DFT results

GaAs(110) with a Sr₂ZnN₂(001) overlayer; r2SCAN+rVV10 with HSE06 band edges; barrier height for holes going from Sr₂ZnN₂ to GaAs: 0.669 eV; barrier height for electrons going from GaAs to Sr₂ZnN₂: 0.984 eV
a-Ge₀.₉Si₀.₁O₁.₇₁N₀.₁₉ on top of GaN; r2SCAN with hybrid band edges (remark: a learned potential made the glass; this method failed a lab check: barrier for electrons); barrier height for electrons going from GaN to Ge₀.₉Si₀.₁O₁.₇₁N₀.₁₉: 1.05 eV
Fm-3m YH2(111) on P-3m1 SnS2(0001); r2SCAN+rVV10; d_min (film–substrate): 2.80 Å; interfacial dipole energy: -2.61 eV
TiPtGe(100) on InGaP₂(100) [zincblende (110)]; r2SCAN+rVV10; work of separation: 1.76 J/m^2; d_min (film–substrate): 2.41 Å; interfacial dipole energy: -0.517 eV
MgTa₂O₆(101) on trigonal SiO₂(10-10); r2SCAN+rVV10; d_min (film–substrate): 1.60 Å
Al0.4375Ga0.5625Sb/AlAs0.125Sb0.875 on InAs(001); HSE06 + SOC; barrier height for electrons going from Al₀.₄₃₇₅Ga₀.₅₆₂₅Sb to AlAs₀.₁₂₅Sb₀.₈₇₅: 0.0543 eV; barrier height for holes going from Al₀.₄₃₇₅Ga₀.₅₆₂₅Sb to AlAs₀.₁₂₅Sb₀.₈₇₅: 0.329 eV; computed band gap E_g of Al₀.₄₃₇₅Ga₀.₅₆₂₅Sb: 1.11 eV; computed band gap E_g of AlAs₀.₁₂₅Sb₀.₈₇₅: 1.50 eV
YN(100) on cubic C(100); r2SCAN+rVV10; d_min (film–substrate): 2.83 Å; interfacial dipole energy: -1.30 eV
P-3m1 SnSe2(0001) on P-3c1 Mg4Nb2O9(0001); r2SCAN+rVV10 with HSE06 band edges; barrier height for holes going from SnSe₂ to Mg₄Nb₂O₉: -0.0671 eV; barrier height for electrons going from Mg₄Nb₂O₉ to SnSe₂: -4.04 eV
PrB₆(111) on TiC(100); r2SCAN+rVV10; work of separation: 1.82 J/m^2; d_min (film–substrate): 1.66 Å; contact potential: -0.685 eV
YH₂(111)/Al₄C₃(0001) interface; r2SCAN+rVV10 with HSE06 band edges (remark: this method failed a lab check: a barrier's change between two metals on one substrate); electron barrier height: 0.366 eV; hole barrier height: 1.78 eV
cubic perovskite BaBiO₃; r2SCAN meta-GGA; formation energy from the elements: -1.97 eV atom⁻¹
rhombohedral BaTiO₃(11-20) on CuGaSe₂(101), lattice match 2; r2SCAN+rVV10; work of separation: 0.800 J/m^2; d_min (film–substrate): 1.89 Å
SiTe₂(0001) on RbYS₂(10-14); r2SCAN+rVV10 (remark: this method failed a lab check: work of separation); work of separation: 0.287 J/m^2
Os3Ti on amorphous SiO2; r2SCAN with HSE06 band edges (remark: a learned potential made the glass; doubtful); hole barrier height: 5.20 eV
P-3m1 CaZn2P2(0001) on P2/c GdTaO4(010); r2SCAN+rVV10 with HSE06 band edges (remark: 4f levels left out); barrier height for holes going from CaZn₂P₂ to GdTaO₄: 4.46 eV; barrier height for electrons going from GdTaO₄ to CaZn₂P₂: 0.351 eV
RuAl(110) on Si₂N₂O(110); r2SCAN+rVV10; d_min (film–substrate): 1.94 Å; interfacial dipole energy: -0.354 eV
IrO₂(100) on rhombohedral BaTiO₃(11-20), lattice match 2; r2SCAN+rVV10; d_min (film–substrate): 1.95 Å; interfacial dipole energy: 1.75 eV
GeH/arsenene van der Waals heterostructure; r2SCAN+rVV10 with HSE06 band edges; barrier height for electrons going from arsenene to GeH: 0.403 eV
Fm-3m Cs2PtCl6(110) on F-43m ZnSe(110); r2SCAN+rVV10; work of separation: 0.186 J/m^2; d_min (film–substrate): 2.63 Å; interfacial dipole energy: 0.124 eV
Ca(110)/CaGa₂As₂(11-20) interface, lattice match 3; r2SCAN+rVV10 with HSE06 band edges (remark: this method failed a lab check: a barrier's change between two metals on one substrate); electron barrier height: 0.693 eV; hole barrier height: -0.290 eV
P63/mmc Ru(0001) on Pnma BaBr2(001); r2SCAN+rVV10 with HSE06 band edges (remark: this method failed a lab check: a barrier's change between two metals on one substrate); electron barrier height: 1.89 eV; hole barrier height: 3.31 eV
tetragonal ZrO₂(001) on MgPdF₆(01-12); r2SCAN+rVV10; work of separation: 1.11 J/m^2; d_min (film–substrate): 2.03 Å; interfacial dipole energy: -0.404 eV
Ca(100) on LiBr(100); r2SCAN+rVV10 (remark: this method failed a lab check: work of separation); work of separation: 0.471 J/m^2
InGa₃N₄(010) [wurtzite (11-20)] on LiBr(100); r2SCAN+rVV10; work of separation: 1.20 J/m^2; d_min (film–substrate): 1.97 Å; interfacial dipole energy: 0.457 eV
TlF(100) with a Ca₂Si(001) overlayer; r2SCAN+rVV10 with HSE06 band edges; barrier height for holes going from Ca₂Si to TlF: 2.99 eV; barrier height for electrons going from TlF to Ca₂Si: 0.173 eV
LaOCl on ZrS3; r2SCAN+rVV10 with HSE06 band edges; barrier height for electrons going from ZrS₃ to LaOCl: 2.46 eV
PtTe(0001) on Mg₄Nb₂O₉(0001); r2SCAN+rVV10; d_min (film–substrate): 2.96 Å; interfacial dipole energy: 0.435 eV
In0.5Ga0.5P/In0.5Al0.5As0.125P0.875 on GaAs(001); HSE06 + SOC; barrier height for electrons going from In₀.₅Ga₀.₅P to In₀.₅Al₀.₅As₀.₁₂₅P₀.₈₇₅: 0.0500 eV; barrier height for holes going from In₀.₅Ga₀.₅P to In₀.₅Al₀.₅As₀.₁₂₅P₀.₈₇₅: 0.166 eV; computed band gap E_g of In₀.₅Ga₀.₅P: 1.94 eV; computed band gap E_g of In₀.₅Al₀.₅As₀.₁₂₅P₀.₈₇₅: 2.16 eV
TiC(100) on TiAlN₂(001) [rock salt (100)]; r2SCAN+rVV10; work of separation: 4.48 J/m^2; d_min (film–substrate): 2.06 Å; contact potential: 2.86 eV
Ti(0001) on SrGeTeO₆(0001); r2SCAN+rVV10; d_min (film–substrate): 1.88 Å; interfacial dipole energy: 3.69 eV
Zr/Ge(111) contact; r2SCAN meta-GGA; interfacial energy: -2.19 J/m^2
Pd₅B₂(100) on bcc W(110); r2SCAN+rVV10; work of separation: 4.43 J/m^2; d_min (film–substrate): 2.24 Å; contact potential: -0.182 eV